Within r2SCAN, substitutional phosphorus on the oxygen site (P_O) in ordered Mg₀.₅Zn₀.₅O (#26) (ordered alloy, substitution at a 2a site surrounded by 2 magnesium and 2 zinc atoms, on average 1.98 Å away) is found to have a Bader charge of the P atom (defect charge +7) of 3.89 e, a Bader charge of the P atom (defect charge +5) of 2.34 e, a Bader charge of the P atom (defect charge +3) of 1.08 e, a Bader charge of the P atom (defect charge 0) of -1.09 e and a Bader charge of the P atom (defect charge -1) of -1.61 e.